Task: estimate the PBEsol result for In/Cl co-substituted anatase TiO2 with 1 In on the Ti sublattice and 1 Cl on the O sublattice per 16 f.u. (lowest-energy config. found, stress = 0, SG Pm, ideal anatase axes a ≤ b) (remark: not checked against measurements).
Answer: unit-cell dimension a 3.769 angstrom, b 3.857 angstrom, cell parameter along the c axis 9.661 angstrom, V_cell/Z 35.11 Å^3 and maximum deviation from 90° of the angles between lattice vectors 0.2 °

Q: What does PBEsol give for Mg-Sn co-doped h-BN-like AlN (25% Mg, 25% Sn of cation sites), constrained to be planar (stress-free, Al24Mg12Sn12N48 SQS supercell, one configuration) (remark: not checked against measurements)?
A: The a-axis length is 3.470 angstrom and the unit-cell edge c is 4.398 angstrom.

Q: What does r²SCAN give for Ca-Si co-doped h-BN-like AlN (16.7% Ca, 16.7% Si of cation sites), constrained to be planar (εxx = εyy = +2% referred to the wurtzite phase's (0001) plane, one SQS realization, Al32Ca8Si8N48) (remark: not checked against measurements)?
A: The a-axis length is 3.249 angstrom and the unit-cell edge c is 4.541 angstrom.

Task: estimate the LDA result for layered hexagonal (held flat) Zn0.67Mg0.33O with Al on 4.17% of the cation sites and compensating vacancies on 2.08% of the cation sites (stress-free, one quasi-random Zn29Mg16Al2O48 cell) (remark: not checked against measurements).
Answer: a-axis length 3.397 angstrom and unit-cell edge c 4.277 angstrom

Task: estimate the r²SCAN result for h-BN-like Zn0.67Mg0.33O with 4.17% Ga and 2.08% compensating vacancies on the cation sublattice, constrained to be planar (stress-free, Zn29Mg16Ga2O48 SQS supercell, one configuration) (remark: not checked against measurements).
Answer: a-axis length 3.445 angstrom and unit-cell edge c 4.336 angstrom

Task: estimate the r2SCAN+rVV10 result for polar orthorhombic (Pca21) ZrO2 with Y on 12.5% of the cation sites and compensating vacancies on 3.12% of the O sites ((001) film at -2% biaxial strain, one quasi-random Zr28Y4O62 cell) (remark: not checked against measurements; a more distorted form of the stress-free polar phase is lower).
Answer: a-axis length 5.177 angstrom, lattice parameter b 4.999 angstrom and unit-cell edge c 5.225 angstrom

Task: estimate the LDA result for GaN in the flat-layer P6_3/mmc-type hexagonal structure (planarity imposed), 33.3% of cation sites occupied by Gd (εxx = εyy = +3% referred to the wurtzite phase's (0001) plane, one SQS realization, Ga32Gd16N48) (remark: not checked against measurements).
Answer: a-axis length 3.474 angstrom and unit-cell edge c 4.906 angstrom

Task: estimate the r2SCAN+rVV10 result for anatase-phase TiO2 with tungsten substituting for 2 of the titanium atoms and 1 titanium vacancy in 16 formula units (most stable arrangement identified, C2 cell fully relaxed at 0 GPa, ideal anatase axis convention with a ≤ b) (remark: not checked against measurements).
Answer: unit-cell dimension a 3.798 angstrom, b 3.798 angstrom, cell parameter along the c axis 9.426 angstrom, V_cell/Z 33.99 Å^3 and maximum deviation from 90° of the angles between lattice vectors 0.3 °

Task: estimate the LDA result for anatase TiO2 with 1 P for Ti and 1 N for O in 16 formula units (lowest arrangement found, stress-free, space group P1, the ideal anatase cell's axes a ≤ b) (remark: not checked against measurements).
Answer: unit-cell dimension a 3.708 angstrom, b 3.757 angstrom, cell parameter along the c axis 9.552 angstrom, V_cell/Z 33.27 Å^3 and maximum deviation from 90° of the angles between lattice vectors 0.2 °

Task: estimate the r²SCAN result for layered hexagonal (held flat) AlN with Zn on 16.7% of the cation sites and Ti on 16.7% of the cation sites (clamped to the wurtzite phase's (0001) plane at +3% biaxial strain, one quasi-random Al32Zn8Ti8N48 cell) (remark: not checked against measurements).
Answer: a-axis length 3.263 angstrom and unit-cell edge c 4.368 angstrom

Task: estimate the PBEsol result for sphalerite-type AlN with Be and Sn occupying 25% and 25% of the cation sublattice, respectively (stress-free, Al24Be12Sn12N48 SQS supercell, one configuration) (remark: not checked against measurements).
Answer: a-axis length 4.421 angstrom

Q: What does PBEsol give for a rutile TiO2 supercell (16 formula units) with 1 Mg and 2 Sb substituting for Ti atoms (lowest-energy config. found, stress = 0, SG P1, ideal rutile axes, a ≤ b) (remark: not checked against measurements; the rutile cell can't hold a distortion that may lower it)?
A: The unit-cell dimension a is 4.617 angstrom, the b is 4.621 angstrom, the cell parameter along the c axis is 2.972 angstrom, the V_cell/Z is 31.70 Å^3 and the maximum deviation from 90° of the angles between lattice vectors is 0.2 °.

Q: What does r2SCAN+rVV10 give for a superlattice of alternating (111) layers of perovskite BaTiO3 and BaSnO3 (1 and 1 cation planes in turn, stress-free, space group Fm-3m, pseudocubic axes a ≤ b ≤ c) (remark: not checked against measurements)?
A: The unit-cell dimension a is 4.051 angstrom, the b is 4.051 angstrom, the cell parameter along the c axis is 4.051 angstrom, the V_cell/Z is 66.49 Å^3 and the mean interoctahedral B–X–B bond angle is 180.0 °.

Q: What does PBEsol give for layered hexagonal (held flat) AlN with Zn on 8.33% of the cation sites and Hf on 8.33% of the cation sites (clamped to the wurtzite phase's (0001) plane at +1% biaxial strain, one quasi-random Al40Zn4Hf4N48 cell) (remark: not checked against measurements)?
A: The a-axis length is 3.201 angstrom and the unit-cell edge c is 4.465 angstrom.

Task: estimate the r2SCAN+rVV10 result for ZnO in the flat-layer P6_3/mmc-type hexagonal structure (planarity imposed), 8.33% of cation sites occupied by Be (εxx = εyy = -3% referred to the wurtzite phase's (0001) plane, one SQS realization, Zn44Be4O48) (remark: not checked against measurements).
Answer: a-axis length 3.083 angstrom and unit-cell edge c 5.655 angstrom

Task: estimate the r²SCAN result for zinc blende AlN with Li on 12.5% of the cation sites and Hf on 25% of the cation sites (stress-free, one quasi-random Al30Hf12Li6N48 cell) (remark: not checked against measurements).
Answer: a-axis length 4.543 angstrom